Calculated properties

- the gas-phase dissociative electron attachment e⁻ + HSO2 → SO2 + H⁻: ωB97M-V//ωB97X-D3(BJ) (remark: not checked against measurements) thermochemical threshold energy at 0 K -0.05 eV
- Rh thermal ALD on Rh(111) (precursor: RhCp(1,3-butadiene), reactant: N2H4), doses: 10 Pa for 2 s then 100 Pa for 10 s, with 5 s purges: a mean-field microkinetic model on optB88-vdW//rev-vdW-DF2 (worse than guessing on published processes) (remark: this model missed its lab check; the precursor already loosens a ligand as it lands; the model has no sink for the precursor's carbon, so any that stays limits growth) lowest temperature of the ALD window (scanned from 50 to 400 °C) 350 °C
- HCOOH on the (101) face of low-cristobalite SiO2 bearing 4.9 single silanol groups per nm², coverage 0.61 per nm², intact: r2SCAN+rVV10 (remark: this method missed its lab check) adsorption energy (negative if bound) -0.86 eV
- B1 yttrium monoselenide, r2SCAN structure: LAK (remark: the lattice has imaginary phonons at 295 K in one or more functionals) product ρλ of resistivity and mean free path (constant mean free path) 10.7 ×10⁻¹⁶ Ω m²
- bilayer of H-WSTe (Te-W-S from the bottom) on MoSe2 sliding from AbA BaB to AbA CbC stacking, sites lettered from the bottom, anions in capitals, strained to a common lattice: optB86b-vdW (remark: not checked against measurements) lattice constant 3.317 Å, change in the electrostatic potential step (vacuum above minus below) 15.9 mV, switchable 2D polarization (half the magnitude of the change in the vertical dipole per area) 0.070 pC/m
- monoclinic HfO2 (space group P21/c), Ti on Hf's site next to a vacancy of O, charge 0, spin 1, on the O site with 3 Hf at a mean 2.08 Å, about C1 symmetry, nucleus: Hf with 7 O at 2.05 to 2.25 Å, 6.19 Å from the atom with the most spin: DD-PBE0 on HSE06 geometries (remark: hardly checked against measurements for such a metal; the isotropic part lacks core polarization) isotropic ¹⁷⁷Hf hyperfine coupling a 5.18 MHz, axial ¹⁷⁷Hf hyperfine coupling b (A∥ = a + 2b) 0.22 MHz
- reaction chain-C6* → 2 CCC* on Si-terminated MnP-type RhSi(011) (axes b < a < c), chain-C6: a chain of bare carbon atoms: rev-vdW-DF2 C-C distance in the transition state (breaking bond) 2.10 Å, magnitude of the transition state's imaginary frequency (rigid slab) 377 cm-1, net Bader charge on the adsorbate in the transition state -3.35 e, zero-point correction to the forward barrier -0.10 eV
- amorphous gallium-zinc oxide (1:2 Ga:Zn), Ga atom (bonded to 4 O; 2.63 Å from the defect) at interstitial H (charge -1; as H on metal; nearest metals Zn at 1.7 Å, Zn at 1.7 Å, Zn at 2.6 Å, Ga at 2.6 Å and Zn at 3.4 Å): LAK on r2SCAN geometries (remark: such values missed their lab check; a learned potential made the glass; usually not the lowest form at this charge) quadrupole coupling C_Q of ⁷¹Ga -8.3 MHz
- N occupying the oxygen site in amorphous 5:1:6 In-Ga-Zn oxide, charge +1, as N bonded to an O, with O bonded to Zn at 1.98 Å, Zn at 2.03 Å, In at 2.47 Å, and N bonded to Zn at 1.92 Å, Zn at 1.98 Å, In at 2.22 Å: r²SCAN (remark: a learned potential made the glass) O-N bond length 1.530 Å, highest harmonic wavenumber of the defect's atoms, with the host held 735 cm-1, Bader charge of that O -0.87 e, Bader charge of that N -0.86 e
- low-density non-crystalline InGaZnO4 (mass density 5.24 g/cm³), Zn atom (neighbours O at 1.87, 1.90 and 1.94 Å; nearest metal Ga at 3.12 Å; 3.5 Å from the defect) at interstitial H (charge +1; as a hydroxyl; nearest metals Zn at 2.5 Å, In at 2.7 Å, Ga at 3.2 Å, Ga at 3.4 Å and Zn at 3.5 Å): HSE06 on r2SCAN geometries (remark: such values missed their lab check; a learned potential made the glass) quadrupole coupling C_Q of ⁶⁷Zn 51.3 MHz, field-gradient asymmetry η 0.19
- SrGaSn (space group P6_3/mmc, #194), r2SCAN structure: r2SCAN + spin-orbit coupling + Boltzmann transport with a constant mean free path (remark: the same calculation in r2SCAN missed its lab check; so anisotropic that a polycrystal's value can lie far from the mean) ordinary weak-field Hall coefficient at 295 K (negative if electron-like) (field along a) -26.6 ×10⁻¹⁰ m³/C, ordinary weak-field Hall coefficient at 295 K (negative if electron-like) (field along c) -3.20 ×10⁻¹⁰ m³/C, ordinary weak-field Hall coefficient at 295 K (negative if electron-like) (averaged over directions) -18.8 ×10⁻¹⁰ m³/C
- enargite-type Cu3SbS4, r2SCAN structure, axes c < b < a: r2SCAN + Boltzmann transport with a constant relaxation time (remark: this method missed its lab check on Hall coefficients for a constant mean free path; its Fermi surface is small, so slight doping could change this greatly; it has a gap, or nearly one, in some functional, so may be no metal) ordinary weak-field Hall coefficient at 295 K (negative if electron-like) (field along a) -3800 ×10⁻¹⁰ m³/C, ordinary weak-field Hall coefficient at 295 K (negative if electron-like) (field along b) -3340 ×10⁻¹⁰ m³/C, ordinary weak-field Hall coefficient at 295 K (negative if electron-like) (field along c) -3880 ×10⁻¹⁰ m³/C, ordinary weak-field Hall coefficient at 295 K (negative if electron-like) (averaged over directions) -3670 ×10⁻¹⁰ m³/C
- an isolated pair of neutral C and Br atoms, lowest electronic state found, relative to the separate atoms: scalar-relativistic MP2 (remark: not checked against measurements) interaction energy (1.5 Å apart) -1.842 eV, interaction energy (1.6 Å apart) -2.919 eV
- β-silicon nitride, Rh-for-Si substitution, net spin 0 μB at charge +1 and 1 μB at charge 0: HISS (remark: such values missed their lab check) emission width at 0 K (electron capture at charge +1) 0.54 eV
- neutral P atom interacting with a neutral Cr atom in vacuum, lowest electronic state found, head-on collision, by centre-of-mass energy: scalar-relativistic MP2 (remark: not checked against measurements; less sure, as one determinant describes the pair poorly) distance of closest approach (at 30 eV) 1.159 Å
- Ti-alloyed polar Pca2₁ HfO2 with Ti on 6.25% of cation sites, (111) film at +1% biaxial strain, one quasi-random Hf30Ti2O64 cell, uniform polarization reversal through the tetragonal structure: r²SCAN (remark: not checked against measurements; the tetragonal structure is distorted) switching barrier 72.0 meV per formula unit, energy of the reversed state relative to the start, with the dopants left in place 4.5 meV per formula unit, spontaneous polarization (half the charge switched along c) 47.9 μC/cm²